First-principles data

gas-phase reaction W(NEtMe)6 → W(NEtMe)5 + NEtMe
functional: ωB97M(2)//PBE0-D3(BJ)
remark: not checked against measurements
bond dissociation enthalpy at 298 K: 238.0 kJ/mol

oxygen vacancy near the a-HfO2/a-SiO2 interface, at a depth of 5.5 Å in amorphous HfO2 from interface 1, 3-fold coordinated by Hf
functional: HSE06
remark: one site in one model
net spin moment (charge state +1): 1 μB
shortest distance across the vacancy, Hf-Hf (charge state +1): 3.07 Å
largest Hirshfeld spin of one atom, on Hf (charge state +1): 0.37 μB

AlTi2N (P63/mmc, No. 194), 1/3[11-20](0001) slip, cut between adjacent atomic planes with a spacing of 2.24 Å
functional: LDA on r²SCAN geometries
remark: not checked against measurements
unstable stacking fault energy (also relaxed sideways): 919 mJ/m²

cation–anion codoped Pca2₁ ZrO2 (Al on 6.25% of cation sites, F on 3.12% of anion sites), unstressed, a single quasi-random Zr30Al2O62F2 supercell, uniform P reversal in which polar and spacer layers trade places
functional: r2SCAN
remark: the same calculation in r2SCAN+rVV10 missed its lab check; real films switch at far lower fields
intrinsic coercive field from the path's steepest slope (forward): 7.2 MV/cm
intrinsic coercive field from the path's steepest slope (backward): 3.6 MV/cm

germanium (Ge) (Fd-3m, No. 227), pure shear stress on the (111) plane in the [1-10] direction
functional: r2SCAN
volume change (at 21% shear strain): -0.5 %
volume change (at 24.5% shear strain): -0.9 %
volume change (at 28% shear strain): -1.5 %
volume change (at 31.5% shear strain): -2.1 %

P21/c HfO2 co-doped with 6.25% Al and 6.25% Y on the cation sublattice, charge-compensated by vacancies on 3.12% of O sites, relaxed lattice parameters and positions (zero stress), one Hf28Al2Y2O62 SQS, no configurational averaging
functional: HSE06 on r²SCAN+rVV10 geometries
remark: not checked against measurements; the polar phase is strongly distorted
highest filled level relative to the polar Pca21 phase's (aligned at the anions): 0.07 eV
lowest empty level relative to the polar Pca21 phase's (aligned at the anions): -0.32 eV

the reaction WOCl4* + SiH3* → WOCl3* + SiH3Cl* on Si-terminated tetragonal WSi2(112)
functional: harmonic transition-state theory on RPBE//rev-vdW-DF2
remark: the surface itself rearranges; further bonds break past the saddle
log10 of the backward rate constant in s⁻¹ (300 °C, per site at unit coverages): 2.2

(101)-oriented SiO2 in the alpha-cristobalite phase with 4.9 surface F atoms per nm², etch step (*O)3SiF + CF4(g) → (*O)2SiF2 + *OCF3 (CF4 breaking the Si-O back bond), in-plane cell area of 1.63 nm²
functional: transition-state theory on r²SCAN+rVV10
remark: this method missed its lab check on barriers
log10 of the rate of crossing the barrier in s⁻¹ (from the gas at 1 Torr, per free site, 25 °C): -51.4
log10 of the rate of crossing the barrier in s⁻¹ (from the gas at 1 Torr, per free site, 250 °C): -28.3
log10 of the rate of crossing the barrier in s⁻¹ (from the gas at 1 Torr, per free site, 600 °C): -15.8
log10 of the rate constant of crossing the barrier in s⁻¹ (from the adsorbed state, 25 °C): -44.9
log10 of the rate constant of crossing the barrier in s⁻¹ (from the adsorbed state, 250 °C): -20.6
log10 of the rate constant of crossing the barrier in s⁻¹ (from the adsorbed state, 600 °C): -7.6

ZrO2 in the monoclinic P21/c phase, Sc substituting on 6.25% of cation sites and F on 3.12% of anion sites, relaxed lattice parameters and positions (zero stress), one Zr30Sc2O62F2 SQS, no configurational averaging
functional: r2SCAN
remark: not checked against measurements
mean optical permittivity: 4.77

polar Pca2₁ phase of ZrO2 doped with N on 3.12% of anion sites and compensated by vacancies on 1.56% of O sites, unstrained Zr32O61N2 supercell
functional: r2SCAN
remark: not checked against measurements
calculated band gap (counting any defect levels): 3.73 eV

hafnium monosilicide (HfSi) (Pnma, No. 62), (2 1 0) facet, outer planes as cut: Si2/Hf2/Hf2/Si2 at depths of 0.0/0.2/0.7/0.8 Å, axes: 6.9 × 3.8 × 5.2 Å
functional: rev-vdW-DF2
remark: not checked against measurements
work function: 4.36 eV

N2H4* + F* → NH2NH* + HF* step on the (110) surface of Mo
functional: optB88-vdW//rev-vdW-DF2
remark: not checked against measurements
reaction energy (each species adsorbed separately): 0.49 eV